Q: What does r²SCAN+rVV10 give for the (01-15) facet of Nd-Dy compound NdDy in R3m, No. 160?
A: The specific surface energy is 1.1 J/m².

Q: What does r²SCAN+rVV10 give for the (0 0 1) facet of bismuth indium telluride (Bi3InTe4) in Pm, No. 6?
A: The specific surface energy is 0.1 J/m².